Simulation summary

* CuGaInO4 (space group R3m), uniaxially strained by -0.75% along [11-20]: r2SCAN+D4 magnetic moment 0.14 μB/atom
* Sb2Cr2O7 (space group Fd-3m): PBE+U magnetic moment 0.73 μB/atom
* rutile NiF2, under biaxial strain of +1.2% in the (001) plane: LAK magnetic moment 0.00 μB/atom
* Cu2Ru (space group Fm-3m): PBEsol magnetic moment 0.58 μB/atom